Calculated properties

| Formula | Space group | Case | Functional | Remark | Result |
|---|---|---|---|---|---|
| Ga$_{3}$PtAg$_{3}$Ge$_{2}$ | P$\bar{6}$2m, No. 189 | - | SCAN+rVV10 | - | enthalpy of formation -0.01 eV per atom |
| Ag$_{8}$SF$_{6}$ | R$\bar{3}$, No. 148 | - | PBEsol | - | enthalpy of formation -0.76 eV per atom |
| TaWIrCo5 | Amm2 | - | LDA | - | mean density of states in a window of roughly ±0.2 eV centred on E$_{F}$ 0.911 states/eV per atom |
| ordered Ga$_{0.5}$Al$_{0.5}$As$_{0.25}$Sb$_{0.75}$ | C2, No. 5 | - | PBEsol | without LO-TO splitting | highest optical phonon frequency at Γ 330 1/cm |
| Ni$_{2}$YB$_{2}$ | Fddd, No. 70 | -2% [001] uniaxial strain | PBEsol | - | mean density of states in a window of roughly ±0.2 eV centred on E$_{F}$ 0.495 states/eV per atom; E$_{strain}$ 1.601 meV/atom; tension-positive uniaxial stress -2.378 GPa |
| CdGeP2 | P-4m2 | on the lattice of CdSnP2 | PBEsol | - | mean density of states in a window of roughly ±0.2 eV centred on E$_{F}$ 0.148 states/eV per atom |
| BaCuZn2 | R3m | - | MS1 | - | calculated electronic band gap 0.00 eV |
| C$_{6}$F$_{8}$O$_{4}$ | P$\bar{1}$, No. 2 | +1.5% [100] uniaxial strain | B3PW91 | - | calculated electronic band gap 4.80 eV |
| ordered In$_{0.25}$Ga$_{0.75}$Sb$_{0.5}$As$_{0.5}$ | P3m1, No. 156 | - | AM05 | - | calculated electronic band gap 0.00 eV |
| Sn$_{2}$CuTe$_{3}$ | Immm, No. 71 | - | r2SCAN | - | volume 27.7 Å³ per atom |
| Cs2ZnCl3F2 | Amm2 | -0.5% uniaxial strain along [010] | r2SCAN | - | longest center-to-vertex distance in the Zn coordination polyhedron 2.391 Å |
| WAlInO6 | P-31c | (11-20) plane strained biaxially by -1.2% | r2SCAN | doubtful | m$_{h}$* (harmonic average over directions) 1.687 m₀ |